Computed values

Ta_6 cluster on the bare CoSi2(111) surface, Si-Co-Si trilayer termination, putative global minimum, unreacted with the surface by RPBE (remark: the same calculation in r2SCAN+rVV10 missed its lab check; a much lower form may have been missed; a larger cell may hold a lower, longer shape; rests on an intact structure that is metastable against reacting with the surface; the heaped form may be barely stable, or a saddle) -> dissociation energy into adsorbed 3-atom and 3-atom clusters -0.46 eV